DFT results

DFT (r2SCAN) gives TbScGe (I4/mmm, No. 139) an energy of formation of -0.84 eV per atom.
r2SCAN+D3(BJ)-ATM gives SrMgPd (Pnma, No. 62) an energy of formation of -0.54 eV per atom.
DFT-PBEsol predicts that Mg4BiSbP2O12 (Amm2, No. 38) has an energy of formation of -2.41 eV per atom.
DFT-PBEsol predicts that ordered Ti2PtSi0.5Ge1.5 (Amm2, No. 38) has an energy of formation of -0.78 eV per atom.
SOGGA gives Y4HfTiIr2Si4 (I-42m) (remark: doubtful: it includes the strain energy of another functional's geometry) an energy of formation of -0.90 eV per atom.
DFT-PBEsol gives Li2HgSiSe4 (Pmn21, No. 31) an energy of formation of -0.71 eV per atom.
hybrid DFT (HSE06) predicts that TeSe (P212121) (remark: doubtful: it includes the strain energy of another functional's geometry) has an energy of formation of 0.16 eV per atom.
PET-OMat-S (machine-learned potential) predicts that Y8Ni (P-62m, No. 189) has an energy of formation of -0.08 eV per atom.
DFT (LDA) gives ZnSnAsSb (Cc, No. 9) (remark: doubtful: it includes the strain energy of another functional's geometry) an energy of formation of 0.00 eV per atom.
DFT-PBEsol predicts that NbVP8 (C2, No. 5) has an energy of formation of -0.42 eV per atom.
hybrid DFT (HSE06) predicts that Zr5In (Cmmm) (remark: doubtful: it includes the strain energy of another functional's geometry) has an energy of formation of -0.15 eV per atom.
hybrid DFT (HSE06) gives Ta5V4Mo (Cm, No. 8) an energy of formation of -0.03 eV per atom.
MACE-MPA-0 (machine-learned potential) predicts that Ca2LuSbO6 (R-3) has an energy of formation of -2.88 eV per atom.
r2SCAN+D3(BJ) predicts that CrTe2I (C2/m, No. 12) has an energy of formation of -0.49 eV per atom.
DFT (LDA) predicts that BaHOBr (Pnma, No. 62) (remark: doubtful: it includes the strain energy of another functional's geometry) has an energy of formation of -2.30 eV per atom.
MACE-MPA-0 (machine-learned potential) predicts that Si3Ge2Sn (I-4m2) has an energy of formation of 0.07 eV per atom.
PET-OMat-S (machine-learned potential) gives ordered Hf2Mo0.75W0.25Pb (I4/mmm, No. 139) (remark: doubtful: it relaxed to a cell whose proportions differ from the given one's by over 8%) an energy of formation of -0.04 eV per atom.
DFT-PBEsol predicts that TiMoSi (Pnma, No. 62) has an energy of formation of -0.68 eV per atom.
optPBE-vdW gives La3Au2Ag3 (P-62m, No. 189) (remark: doubtful: it includes the strain energy of another functional's geometry) an energy of formation of -0.56 eV per atom.
SCAN gives Ti2Se3 (R-3) (remark: doubtful: it includes the strain energy of another functional's geometry) an energy of formation of -1.32 eV per atom.
DFT-PBEsol gives SrScAgSSe2 (Cmcm) an energy of formation of -1.47 eV per atom.
DFT-PBEsol gives Y2Sc2Cu4O4TeSe3 (I4mm) an energy of formation of -1.92 eV per atom.
PET-OMat-S (machine-learned potential) predicts that YLuCu2C2 (Fmmm, No. 69) has an energy of formation of -0.23 eV per atom.
DFT-PBEsol predicts that HfNb5B4 (P4/m, No. 83) has an energy of formation of -0.66 eV per atom.